{"compound": "reaction Mo(CH2CHCH2)Cp(CO)2* → Mo(CH2CHCH2)(CO)2* + (Cp)* on Mo(111)", "method": "harmonic transition-state theory on r2SCAN+rVV10//rev-vdW-DF2", "remark": "the same calculation in rev-vdW-DF2 missed its lab check on barriers; the barrier may be far too high, as the path may not begin at the reactant's lowest pose; only an estimate, as no saddle converged", "log10 of the rate constant of the forward reaction in s⁻¹ at 200 °C": -0.9, "log10 of the rate constant of the forward reaction in s⁻¹ at 300 °C": 1.7, "log10 of the rate constant of the forward reaction in s⁻¹ at 400 °C": 3.6, "log10 of the backward rate constant in site⁻¹ s⁻¹ at 300 °C and unit coverages": -8.3, "common logarithm of the reaction probability per molecule striking the surface from the gas at 300 °C": 0.0}
{"compound": "the reaction NH* → H* + N* on Rh(100)", "method": "harmonic transition-state theory on r2SCAN+rVV10//rev-vdW-DF2", "remark": "the same calculation in rev-vdW-DF2 missed its lab check on barriers", "log10 of the rate constant of the forward reaction in s⁻¹ at 200 °C": -0.4, "log10 of the rate constant of the forward reaction in s⁻¹ at 300 °C": 2.0, "log10 of the rate constant of the forward reaction in s⁻¹ at 400 °C": 3.8, "log10 of the backward rate constant in site⁻¹ s⁻¹ at 300 °C and unit coverages": 2.0}
{"compound": "step in which adsorbed NH2 and adsorbed O react to give adsorbed NH and adsorbed OH on Ir(100)", "method": "harmonic transition-state theory on rev-vdW-DF2", "remark": "this method missed its lab check on barriers; a lower minimum lies just before the saddle", "log10 of the forward rate coefficient in s⁻¹ per surface site at 200 °C, for unit coverages of the reactants": 10.4, "log10 of the forward rate coefficient in s⁻¹ per surface site at 300 °C, for unit coverages of the reactants": 10.8, "log10 of the forward rate coefficient in s⁻¹ per surface site at 400 °C, for unit coverages of the reactants": 11.1}
{"compound": "the reaction N2H4* → 2 NH2* on Ru(0001) precovered with 5.9 C2H5 per nm²", "system": "1.02 nm² cell", "method": "harmonic transition-state theory on RPBE//rev-vdW-DF2", "remark": "the reactant is unbound in this method, so this means little", "log10 of the rate constant of the forward reaction in s⁻¹ at 200 °C": 10.0, "log10 of the rate constant of the forward reaction in s⁻¹ at 300 °C": 10.6, "log10 of the rate constant of the forward reaction in s⁻¹ at 400 °C": 11.0}